Computed values

## SiO2(101) (α-cristobalite, single SiOH: 4.9 nm⁻²), C atom (in C8H22HfN3; bonded to 3 H and C; one of 4 alike) of the adsorbed product of the step O-Hf(NEt2)3* + NH3 → O-Hf(NH2)(NEt2)2* + HNEt2 (earlier: Hf(NEt2)4 binds at O-H and loses NEt2 as HNEt2), coverage 0.61 × 10¹⁴ cm⁻²
PBEsol ΔSCF on r2SCAN+rVV10 geometries results
remark: not checked against measurements; the product may have lower forms
core-level C 1s binding-energy shift (relative to C bonded to 3 H and C in gaseous Hf(NEt2)4): -0.08 eV